{"compound": "SrAg2Zn", "space_group": "R-3m", "system": "(11-20) surface, 4.5 Å film", "method": "BEEF-vdW", "computed band gap [eV]": 0.00}
{"compound": "Zr2CoNi3Ge3", "space_group": "#38", "method": "hybrid DFT (HSE06)", "density of states within about 0.4 eV of the Fermi level [states/eV per atom]": 0.426}
{"compound": "Cu2Al2S3Se", "space_group": "#5", "system": "Co at the Cu position (Co_{Cu}), site fraction 1/8", "method": "DFT (PBEsol)", "net spin moment of the cell [μB]": 2, "largest spin moment on one atom [μB]": 1.596}
{"compound": "KNa2P", "space_group": "Pmmn", "system": "(010) surface, 16.0 Å film", "method": "PBEsol+D3(BJ)-ATM", "electron affinity [eV]": 2.13}
{"compound": "BaPbSrCaTe4", "space_group": "#10", "method": "r2SCANh", "energy of mixing from Ba2SrCaTe4 and Pb2SrCaTe4 in the P2/m structure [meV/atom]": 22.03}
{"compound": "Zr2Ni7(001)", "space_group": "#12", "system": "film 17.9 angstroms in thickness", "method": "DFT (r2SCAN)", "density of states within about 0.2 eV of the Fermi level [states/eV per atom]": 0.948}
{"compound": "rhombohedral LaAlO3", "space_group": "R-3c", "system": "Bi substituting for Al, 1 in 8", "method": "DFT (PBEsol)", "substitution energy [eV]": 8.67}
{"compound": "B2 CoGa", "system": "Ca at the Co position (Ca_{Co}), site fraction 1/16", "method": "DFT (r2SCAN)", "remark": "doubtful", "density of states within about 0.4 eV of the Fermi level [states/eV per atom]": 0.466, "spin polarisation near the Fermi level [%]": 4.98, "net spin moment of the cell [μB]": 6.256, "largest spin moment on one atom [μB]": 1.106}
{"compound": "GeSSe", "space_group": "#25", "system": "2D sheet, 1-layer", "method": "HSE06+D3", "computed smallest direct gap [eV]": 1.677}
{"compound": "In2Al2As3Sb", "space_group": "P3m1", "system": "Te substituting for Sb, 1 in 4", "method": "DFT (r2SCAN)", "remark": "doubtful", "substitution energy [eV]": 0.36}
{"compound": "1T-silicon ditelluride", "space_group": "#164", "method": "r2SCAN+rVV10", "density of states within about 0.4 eV of the Fermi level [states/eV per atom]": 0.391}
{"compound": "VPt7", "space_group": "#139", "method": "PET-OMat-S (machine-learned potential)", "volume [Å³ per atom]": 15.3}
{"compound": "PtIn4", "space_group": "#125", "method": "DFT (PBEsol)", "remark": "without LO-TO splitting", "highest zone-center phonon [cm⁻¹]": 150}
{"compound": "alpha-diplatinum silicide", "system": "Nb at the Si position (Nb_{Si}), site fraction 1/8", "method": "hybrid DFT (HSE06)", "density of states within about 0.4 eV of the Fermi level [states/eV per atom]": 0.226}
{"compound": "PdNi4", "system": "(110) slab, around 9 Å thick, {100} surface in the parent cubic setting, substitutional Au on the outermost Pd sites", "method": "hybrid DFT (HSE06)", "remark": "doubtful: the run may have ended in a false, metastable or unconverged electronic or spin state", "density of states within about 0.2 eV of the Fermi level [states/eV per atom]": 0.206, "spin polarisation near the Fermi level [%]": -3.93, "largest spin moment on one atom [μB]": 1.126}
{"compound": "PuB2C", "space_group": "R-3m", "system": "neutral C-on-B antisite, 24-atom cell, from the pure elements", "method": "DFT (r2SCAN)", "remark": "doubtful: it includes the strain energy of another functional's geometry", "formation energy [eV]": 0.69}
{"compound": "Na2PdH4", "space_group": "#139", "system": "neutral Na-site vacancy (V_{Na}), cell size N_atoms = 28", "method": "DFT (PBEsol)", "computed widest gap near the Fermi level [eV]": 2.399, "computed gap between filled and empty levels [eV]": 0.000}
{"compound": "VMoRu(101)", "space_group": "#129", "system": "film 11.5 angstroms in thickness", "method": "SOGGA", "density of states within about 0.2 eV of the Fermi level [states/eV per atom]": 0.887}
{"compound": "MgPtPd4(100)", "space_group": "#65", "system": "film 7.8 angstroms in thickness", "method": "mBEEF", "density of states within about 0.2 eV of the Fermi level [states/eV per atom]": 1.067}
{"compound": "V2Ir3Al", "space_group": "#123", "system": "Ga at the Al position (Ga_{Al}), site fraction 1/4", "method": "hybrid DFT (HSE06)", "substitution energy [eV]": 1.03}
{"compound": "Co4Pd3", "space_group": "#71", "method": "PET-OMat-S (machine-learned potential)", "formation energy [eV per atom]": 0.03}
{"compound": "Mn2HfWO8", "space_group": "Cmmm", "method": "r2SCAN+rVV10", "remark": "not the ground state; doubtful", "electron effective mass [electron masses]": 1.58}
{"compound": "Fe2GaAl", "space_group": "#221", "method": "DFT (r2SCAN)", "lattice constant a [Å]": 5.870}
{"compound": "HfZr4C5", "space_group": "#12", "method": "DFT (r2SCAN)", "lattice constant a [Å]": 5.752, "lattice constant b [Å]": 3.322, "lattice constant c [Å]": 13.70}
{"compound": "HfCoSi2", "space_group": "#63", "method": "PET-OMat-S (machine-learned potential)", "bulk modulus [GPa]": 165}
{"compound": "Th2Ge", "system": "(101) slab, thickness of about 12 Å, with substitution of the outermost Ge by Zn", "method": "hybrid DFT (HSE06)", "density of states within about 0.2 eV of the Fermi level [states/eV per atom]": 0.857}
{"compound": "TaTe4I", "space_group": "#2", "method": "TASK", "computed smallest direct gap [eV]": 0.663}
{"compound": "TaW2", "space_group": "#139", "system": "Mo at the W position (Mo_{W}), site fraction 1/18", "method": "DFT (r2SCAN)", "density of states within about 0.4 eV of the Fermi level [states/eV per atom]": 0.423}
{"compound": "WMo2AlN4(11-20)", "space_group": "#156", "system": "film 7.4 angstroms in thickness", "method": "rev-vdW-DF2", "work function [eV]": 4.16}
{"compound": "SrMg2InSn", "space_group": "#107", "method": "PET-MAD-S 1.6 (machine-learned potential)", "volume [Å³ per atom]": 28.0}
{"compound": "CsSnBi(11-20)", "space_group": "#186", "system": "film 9.2 angstroms in thickness", "method": "optB86b-vdW", "remark": "doubtful: it includes the strain energy of another functional's geometry", "surface energy [J/m²]": 0.43}
{"compound": "IrRhZnGa(110)", "space_group": "#216", "system": "film 8.5 angstroms in thickness", "method": "DFT (LDA)", "work function [eV]": 5.15}